Computed values

S substituting for Cl in Ba4As2ClI (P2/m) (1 in 4) was studied in DFT-r2SCAN, where its substitution energy equals 1.45 eV. Within PET-OMat-S (machine-learned potential), an Y atom occupying a Hf lattice site (Y(Hf)) in tetragonal CuHfGe2 (P4/nmm) (site fraction 1/8) is found to have a substitution energy of -0.29 eV. A Zn atom occupying a Pd lattice site (Zn(Pd)) in MnP-type PdSi (Pnma) (site fraction 1/16) was studied in DFT-HSE06, where its substitution energy equals 2.40 eV. Within N12, Ru substituting for Ta in Ta2Si (I4/mcm) (1 in 16) (remark: doubtful: it includes the strain energy of another functional's geometry) is found to have a substitution energy of 0.44 eV.